gaseous Ir(C5Me5)(CO)2, name: dicarbonyl(pentamethylcyclopentadienyl)iridium by binary-encounter-Bethe (BEB) theory on Hartree-Fock orbitals with an ωB97M-V threshold (remark: not checked against measurements; Hartree-Fock's electronic state may differ from DFT's) → maximum total electron ionization cross section σ_max 33.3 Å², electron energy at which the ionization cross section peaks 80 eV
gaseous Ti(MeCp)I3, name: triiodo(methylcyclopentadienyl)titanium by binary-encounter-Bethe (BEB) theory on Hartree-Fock orbitals with an ωB97M-V threshold (remark: not checked against measurements; Hartree-Fock's electronic state may differ from DFT's) → maximum total electron ionization cross section σ_max 31.2 Å², electron energy at which the ionization cross section peaks 63 eV
gaseous Me2SO2, name: dimethyl sulfone by binary-encounter-Bethe (BEB) theory on Hartree-Fock orbitals with an ωB97M-V threshold → maximum total electron ionization cross section σ_max 10.4 Å²
gaseous WCp2, name: bis(cyclopentadienyl)tungsten by binary-encounter-Bethe (BEB) theory on Hartree-Fock orbitals with an ωB97M-V threshold (remark: not checked against measurements; Hartree-Fock's electronic state may differ from DFT's) → maximum total electron ionization cross section σ_max 28.1 Å², electron energy at which the ionization cross section peaks 70 eV
gaseous BeBr2, name: beryllium dibromide by binary-encounter-Bethe (BEB) theory on Hartree-Fock orbitals with an ωB97M-V threshold (remark: not checked against measurements) → maximum total electron ionization cross section σ_max 9.56 Å², electron energy at which the ionization cross section peaks 61 eV
gaseous WCpH, name: (cyclopentadienyl)hydridotungsten by binary-encounter-Bethe (BEB) theory on Hartree-Fock orbitals with an ωB97M-V threshold (remark: not checked against measurements; Hartree-Fock's electronic state may differ from DFT's) → maximum total electron ionization cross section σ_max 17.2 Å², electron energy at which the ionization cross section peaks 68 eV
gaseous SiEt(NMe2), name: (dimethylamido)(ethyl)silicon by binary-encounter-Bethe (BEB) theory on Hartree-Fock orbitals with an ωB97M-V threshold (remark: not checked against measurements) → maximum total electron ionization cross section σ_max 16.8 Å², electron energy at which the ionization cross section peaks 70 eV
gaseous AlCp, name: (cyclopentadienyl)aluminium by binary-encounter-Bethe (BEB) theory on Hartree-Fock orbitals with an ωB97M-V threshold (remark: not checked against measurements) → maximum total electron ionization cross section σ_max 14.2 Å², electron energy at which the ionization cross section peaks 64 eV
gaseous Ga(NEtMe)2, name: bis(ethylmethylamido)gallium by binary-encounter-Bethe (BEB) theory on Hartree-Fock orbitals with an ωB97M-V threshold (remark: not checked against measurements) → maximum total electron ionization cross section σ_max 23.6 Å², electron energy at which the ionization cross section peaks 76 eV
gaseous Ir(CNMe), name: (methyl isocyanide)iridium by binary-encounter-Bethe (BEB) theory on Hartree-Fock orbitals with an ωB97M-V threshold (remark: not checked against measurements; Hartree-Fock's electronic state may differ from DFT's) → maximum total electron ionization cross section σ_max 13.1 Å², electron energy at which the ionization cross section peaks 71 eV
gaseous GeBr2I2, name: dibromodiiodogermane by binary-encounter-Bethe (BEB) theory on Hartree-Fock orbitals with an ωB97M-V threshold (remark: not checked against measurements) → maximum total electron ionization cross section σ_max 20.4 Å², electron energy at which the ionization cross section peaks 58 eV
gaseous Hdmap, name: 1-dimethylamino-2-propanol by binary-encounter-Bethe (BEB) theory on Hartree-Fock orbitals with an ωB97M-V threshold → maximum total electron ionization cross section σ_max 16.7 Å²